Within r2SCAN+rVV10, a free-standing (010) film of 6 cation layers cut from monoclinic (P21/c) Hf0.5Zr0.5O2 (Hf and Zr in alternate planes, with 1 × (3 O replaced by 2 N) on each face per 27 Å² cell) (remark: the same calculation in HSE06 missed its lab check; the k-mesh can miss a band edge) is found to have an ionization energy (IE) from the bulk VBM to the higher of the two faces' vacuum levels of 8.19 eV and an ionization energy from the bulk VBM at the surface with the lower vacuum level of 6.11 eV.
a slab model of the monoclinic HfO₂ (-101) surface (P21/c, free-standing, 10 cation layers) (bare) was studied in one-shot HSE06 on r2SCAN+rVV10 orbitals and geometries (remark: this method missed its lab check; the k-mesh can miss a band edge), where its IE from the bulk valence band edge (two-face mean) equals 7.74 eV.
a free-standing (100) film of 6 cation layers cut from non-polar orthorhombic (Pbcn) ZrO2 (indexed on a 5.0 × 5.6 × 5.2 Å cell, at +1.5% biaxial strain, bare) was studied in HSE06 on r2SCAN+rVV10 geometries (remark: not checked against measurements; the Pbcn crystal isn't quite a minimum; the k-mesh can miss a band edge), where its two-surface average ionization energy (IE) equals 8.32 eV, its Eea averaged over the two sides equals 2.66 eV and its theoretical band gap Eg (counting any surface states) equals 5.7 eV.